With DFT (r2SCAN), we obtain for a (010) slab of IrMn₅ [Cmmm] (terminated by 2 Mn over MnIr) a mean in-plane tensile surface stress of -0.3 N/m.

Calculations on the (0001) surface of TlErS2 [R-3m] (ending in half a plane of Tl over S) with r²SCAN+rVV10 (remark: 4f levels left out) yield a mean in-plane tensile surface stress of 0.3 N/m.